Simulation summary

When orthorhombic Cu2HgS2Se2Sn (Fmm2) (+1.6% isotropic strain within the (001) plane) is calculated with SevenNet-0 (machine-learned potential), the mean atomic volume is 23.9 A^3/atom.
When orthorhombic Ga2SeTe2 (Imm2) (ε_[100] = +1.5%, uniaxial) is calculated with HSE, the lattice parameter a is 4.210 angstrom, the lattice constant b is 12.21 angstrom, the c-axis lattice parameter is 5.957 angstrom, the mass density is 5.137 g/cm^3, the average nearest-neighbour interatomic distance is 2.473 angstrom and the shortest center-to-vertex distance in the Te coordination polyhedron is 2.648 angstrom.
When tetragonal Co2Fe6NiPt (P4mm) is calculated with MACE-MPA-0 (machine-learned potential), the B0 is 196 GPa.
We ran HSE on rhombohedral As6Ga4In3P (R3m) (remark: doubtful: it includes the strain energy of another functional's geometry) and found that its formation enthalpy is -0.39 eV per atom.
When alpha-F2Kr (pressure: 1.5 GPa) is calculated with HSE06+BSE, the binding energy of the lowest zero-momentum exciton is 4.139 eV and the lowest bright exciton energy is 4.621 eV.
When Sr3Mn2FeO9 (P3m1) is calculated with r²SCAN, the net magnetic moment μ is 0.27 Bohr magnetons per atom.
When monoclinic C8Hf2Ta3W3 (P2/m) is calculated with GGA-PBEsol, the min. optical phonon freq. at Γ (imag. as negative) is -99.79 cm⁻¹.
We ran MGGAC on monoclinic Br2GeI (C2/m) (pressure: 2 GPa) and found that its harmonic mean of the directional hole effective masses is 1.829 m0.
We ran GGA-PBEsol on trigonal AlF6K2 (P-3m1) (pressure: 20 GPa) and found that its electronic DOS in a window of about ±0.2 eV centered on the Fermi energy is 1.154 states/eV per atom.
We ran GFN1-xTB (tight binding) on monoclinic Mo3S7SeV (Cm) (ε_[001] = -2%, uniaxial) and found that its electronic DOS in a window of about ±0.4 eV centered on the Fermi energy is 0.553 states/eV per atom.
We ran HISS on monoclinic ReTa4Te10 (Cm) (+2% (001) biaxial strain, out-of-plane dimension fixed) and found that its theoretical VBM–CBM gap is 0.00 eV.
We ran HSE on trigonal HfS8SnTi2 (P3m1) and found that its theoretical direct gap Eg,dir is 1.313 eV and its harmonic mean of the directional hole effective masses is 0.982 m0.
When Ti5TaSb2 (P-4m2) (-1% uniaxial strain along [001]) is calculated with GGA-PBEsol, the mean atomic volume is 17.2 A^3/atom.
When monoclinic Cr2Mn (C2/m) (-3% isotropic strain within the (010) plane) is calculated with GGA-PBEsol, the mean atomic volume is 10.5 A^3/atom.
We ran rSCAN on Y4Ir3Au (P4/mmm) (at 1.5 GPa) (remark: doubtful) and found that its electronic DOS in a window of about ±0.2 eV centered on the Fermi energy is 0.390 states/eV per atom.
When monoclinic P5Sn4 (C2/m) is calculated with MS-B86bl (remark: doubtful: it includes the strain energy of another functional's geometry), the formation enthalpy is 0.21 eV per atom.